Hf5GaSb3 (P63/mcm) / r2SCAN meta-GGA / rigidity modulus 74 GPa / Young's modulus E 185 GPa
LiMg2AlTeSe3 (R-3m) / r²SCAN+rVV10 / ΔEf -1.18 eV per atom
calcium neodymium aluminum oxide (CaNd2Al2O7) (I4/mmm) / HSE06 hybrid DFT (remark: 4f moments left out) / net magnetic moment μ 0.00 μB/atom
MgSi2B12 (Cmc2_1) / HSE06 hybrid DFT / calculated band-gap energy 2.59 eV
scandium cobalt silicide (ScCo2Si) (Fm-3m) / r2SCAN meta-GGA / maximum local magnetic moment 1.04 μB / saturation magnetic polarisation Js 0.00 T / Fermi-level spin polarization magnitude 0.00 % / ferromagnetic stabilization energy relative to the lowest competing magnetic order -10 meV per magnetic atom
KBaZrTaO6 (F-43m) / DD-RSH-CAM with spin-orbit coupling / calculated bandgap difference (lowest direct − fundamental, DD-RSH-CAM) 0.00 eV
NaZn13-type Cu13Ba, face: (1 0 0) / r2SCAN meta-GGA / mean specific surface energy of the Wulff polyhedron 1.32 J/m^2 / Wulff shape flatness 1 / crystal elongation from the Wulff construction 1 / ECS sphericity 0.98 / 5 nm particle formation energy 0.129 eV per atom / contribution of {100} to the surface area of the equilibrium crystal shape (ECS) 17 %
Hf4CsO7N (Cm) / r2SCAN meta-GGA / ΔEf -3.28 eV per atom
Na-Pd-Pt-In compound Na2PdPtIn (Imm2) / r²SCAN+rVV10 (remark: with spin-orbit coupling) / energy relative to the most stable decomposition products 97 meV per atom
Pd-Zn-Al compound Pd4Zn3Al (P4/mmm) / r2SCAN meta-GGA / ΔEf -0.67 eV per atom
Mn-Co compound MnCo (Pm-3m), hydrogen interstitial defect / r2SCAN meta-GGA / binding energy Eb of one inserted H atom 0.05 eV / volume occupied by a single inserted H atom 3.8 Å^3 / change in total magnetization of the cell upon insertion of one H atom 0.79 μB / decrease in total magnetic moment on adding one H atom -0.79 μB
cesium thallium bismuth selenide (Cs2TlBiSe3) (P2_13) / r²SCAN+rVV10 / rigidity modulus 7 GPa / Young's modulus E 16 GPa